1. OH-terminated α-cristobalite SiO2(101) bearing 4.9 single Si–OH groups per square nanometer, C atom (in C8H23HfN4; bonded to 3 H and N; C-N 1.45 Å; one of 2 alike) of the adsorbed product of the step O-Hf(NEtMe)3* + Me2NNH2 → O-Hf(NEtMe)2(NHNMe2)* + HNEtMe (earlier: Hf(NEtMe)4 binds at O-H and loses NEtMe as HNEtMe), at a coverage of 0.61/nm²: PBEsol ΔSCF on r²SCAN+rVV10 geometries (remark: not checked against measurements; the product may have lower forms) core-level C 1s binding-energy shift (relative to C bonded to 3 H and N in gaseous Me2NNH2, a mean over 2 such atoms) -0.76 eV
2. amino-functionalized (001) facet of monoclinic-phase HfO2, carrying 3.8 NH2 bridges and 3.8 OH bridges per nm², C atom (in C5H7O2; bonded to O and 2 C; one of 2 alike) of reacted acetylacetone (enol) (split into C5H7O2 (on Hf) and H (on N)), at a coverage of 0.95/nm²: HSE06 ΔSCF on r²SCAN+rVV10 geometries (remark: not checked against measurements; the surface is metastable, as it has a lower form; other products may be lower; less sure, as electrons probably drifted into a level that the hole pulls down) core-level C 1s binding-energy shift (relative to C bonded to O and 2 C in gaseous Hacac, C-O 1.25 Å, C-C 1.43 to 1.50 Å) -0.93 eV